DFT results

rhombohedral Rb$_3$NbSe$_3$Te (R3m) was studied in HSE06 hybrid DFT, where its cell length a equals 11.40 angstrom, its unit-cell edge length c equals 8.225 angstrom, its crystal density equals 3.844 g/cm3 and its average nearest-neighbor distance equals 2.831 angstrom. tetragonal Ru$_2$RhAl (P4/mmm) was studied in DFT (PBEsol), where its bulk modulus equals 260 GPa. Within MACE-MPA-0 (machine-learned potential), orthorhombic Pd$_5$Al (Pmmn) is found to have a G$_H$ of 40.86 GPa, an isotropic Young's modulus in the Voigt–Reuss–Hill (VRH) scheme of 112.7 GPa, a Poisson's ratio (Hill) of 0.379, a longitudinal wave velocity of the polycrystalline aggregate of 4.518 km/s, a v$_t$ (polycrystal) of 1.997 km/s and a Debye temperature from elastic wave velocities of 271.5 K. Within PBEsol+SOC, tetragonal Sm$_2$BiO$_2$ (I4/mmm) is found to have a N(E) within ~0.2 eV of E$_F$ of 3.274 states/eV per atom, a largest atomic spin magnetic moment of 5.106 μB and a maximum absolute local orbital moment of 2.131 μB. Within DFT (PBEsol), wolframite indium tantalate (-0.5% biaxial strain in the (001) plane) is found to have a hole effective mass (harmonic mean over directions) of 1.983 m_e, a ΔE vs. the undeformed cell of 0.648 meV per atom and a mean biaxial stress (tension positive) of -1.465 GPa. Within r2SCAN meta-GGA, orthorhombic AlGaB$_4$ (Fddd) is found to have a formation enthalpy of 0.20 eV per atom. Within LAK, orthorhombic KBa$_2$BiO$_5$ (Immm) (-0.5% biaxial strain in the (010) plane) is found to have a cell volume per atom of 19.2 A^3/atom. monoclinic C$_{10}$H$_{10}$F$_6$ClN$_2$P (C2/m) was studied in DSH+SOC, where its theoretical bandgap energy equals 7.60 eV.